Computed values

Calculations on Nb2Mo2Se6TeS in P3m1 with LDA yield a formation enthalpy of -0.80 eV/atom.
Calculations on a neutral Rb antisite on the K site in KRb₂Au₃Sb₂ in R-3m (32-atom cell, from the pure elements) with PBE+D3(BJ) (remark: doubtful: it includes the strain energy of another functional's geometry) yield an energy of formation of -0.19 eV.
With r2SCAN+rVV10, we obtain for the ordered Zr0.5Ti0.5O2(001) surface in P21, #4 (10.3 Å film) an ionization energy of 4.47 eV.
Calculations on the K4HfCS6(010) surface in Imm2, #44 (5.7 Å film) with PBEsol yield a surface energy of 0.26 J m⁻².
Calculations on the (001) surface of Mg4Ni3 in C2/m (5.3 Å film) with r2SCAN yield a workfunction of 4.03 eV.
Calculations on GeSiSO3 in P1 with r2SCAN yield a mass per unit volume of 2.911 g/cc, an average nearest-neighbor distance of 1.728 Å, a unit cell dimension a of 4.895 Å, a b-axis lattice constant of 5.080 Å, a cell length c of 5.390 Å and a mean interatomic distance between oxygen and its 2 nearest neighbouring atoms of 1.690 Å.
With PBEsol, we obtain for the (001) surface of TaNb2C3 in I4/mmm (13.4 Å film) an average nearest-neighbor distance of 2.164 Å, a slab thickness between the outermost nuclei of 11.18 Å and a closest atom–atom distance of 2.065 Å.
Calculations on the Pt2Mo-type VNi2(001) surface (15.0 Å film) with r2SCAN yield a workfunction of 4.94 eV.
With PBE+D3(BJ), we obtain for a neutral missing Ti atom (v_Ti) in TiPt2Se6 in P-3m1, #164 (36-atom cell, from the pure elements) an energy of formation of 4.80 eV.
With LDA, we obtain for the (11-20) surface of NiFe in P-6m2 (8.6 Å film) a workfunction of 4.65 eV.
With PBE, we obtain for the (0001) facet of tistarite (titanium sesquioxide) (9.3 Å film) a density of electronic states g(E) within roughly 0.2 eV on either side of the Fermi level of 1.015 states/eV per atom.
With PBEsol, we obtain for the Si3GeSn2(100) surface in Imm2, #44 (8.2 Å film, hydrogen-capped) an E_surf with the bulk solid and H2 molecules as reference states of 0.165 J m⁻².
Calculations on Al-site Sn (Sn_Al) (site 1 of 2) in InGa2Al2As5 in Cm, #8 (1 in 6) with r2SCAN+rVV10 yield a calculated widest gap in the density of states around EF of 0.445 eV and a calculated HOMO-LUMO energy gap ΔEHL of 0.000 eV.
Calculations on the (010) surface of Pt2STe in P21/m (7.5 Å film) with PET-OMAD-S (machine-learned potential) yield a surface energy of 0.97 J m⁻².
Calculations on the ordered TiSi0.5Ge1.5(100) surface in C2, #5 (4.3 Å film) with PBEsol yield a surface energy of 1.45 J m⁻².
With PBE, we obtain for Al-site Ti (Ti_Al) (next to 4 P) in ordered AlP0.5As0.5 in P-4m2, #115 (1 in 16) a unit cell dimension a of 3.985 Å, a cell length c of 11.23 Å, an average distance from the dopant site to its 4 nearest neighbors of 2.447 Å and a volume change per atom of 0.649 %.
With HSE06@PBE, we obtain for the (11-20) surface of LiInAsCl in R3m (6.3 Å film) an E_vac − E_CBM of 3.74 eV.
Calculations on the InAlCTe(11-20) surface in R3m, #160 (7.2 Å film) with PBEsol yield an E_vac − E_CBM of 4.22 eV.
With optB88-vdW, we obtain for Zr-site Ta (Ta_Zr) (site 1 of 2) in HfZr2S2Se2Te2 in C2, #5 (1 in 6) (remark: doubtful: it includes the strain energy of another functional's geometry) an energy of substitution of 2.21 eV.
Calculations on a neutral missing S atom (v_S) in CuRh2S4 in I41/amd, #141 (28-atom cell, from the pure elements) with SevenNet-0 (machine-learned potential) yield an energy of formation of 0.77 eV.
Calculations on MnCoS2 in P-3m1 with PBE yield a magnetic moment per atom of 0.56 Bohr magnetons per atom.
Calculations on the HfNi3(0001) surface in P63/mmc, #194 (10.7 Å film) with RPBE yield a calculated electronic band gap of 0.00 eV.
Calculations on the ordered W0.5Mo0.5(001) surface in P21/m, #11 (20.7 Å film) with MACE-MPA-0 (machine-learned potential) yield a surface energy of 3.19 J m⁻².
Calculations on the (001) surface of Al2Cu in Immm (16.6 Å film) with PBE yield a workfunction of 4.16 eV.
Calculations on the (001) surface of α-MgH2 in P42/mnm (4.5 Å film) with PBEsol+D3(BJ) yield an ionization energy of 4.96 eV.
With TPSS, we obtain for a 2D form of 3R-MoSSe (4 layers) (remark: doubtful) a workfunction of 3.69 eV.
With PBEsol, we obtain for TaNbAs2 in Imm2 (remark: doubtful: it includes the strain energy of another functional's geometry) a formation enthalpy of -0.61 eV/atom.
Calculations on a 2D form of VSSe with RPBE yield a calculated electronic band gap of 0.00 eV.
Calculations on a neutral In-on-Al antisite (In_Al) (site 1 of 2) in ScInAl2O6 in R3, #146 (40-atom cell, from the pure elements) with MACE-MPA-0 (machine-learned potential) yield an energy of formation of 4.26 eV.
Calculations on Mg3ZnCdO5 in P2/m with PBE yield a V/N of 10.5 A^3/atom.
Calculations on PdAuSn8 in C222, #21 with PET-OMAD-S (machine-learned potential) yield a V/N of 24.1 A^3/atom.
Calculations on Li-site Cd (Cd_Li) in RbLi2H3 in P-3m1, #164 (1 in 8) with PBE yield a calculated widest gap in the density of states around EF of 1.727 eV and a calculated HOMO-LUMO energy gap ΔEHL of 0.000 eV.